- amorphous phase of In-Ga-Zn-O with 5:1:6 cation stoichiometry, 30 In atoms, quenched, defect-free, sample ID 5: DFT-r2SCAN (remark: not checked against measurements; a learned potential made the glass) standard deviation over atoms of the initial-state In 1s shift 0.26 eV, lowest initial-state In 1s binding-energy shift (relative to their mean) -0.58 eV, highest initial-state In 1s binding-energy shift (relative to their mean) 0.44 eV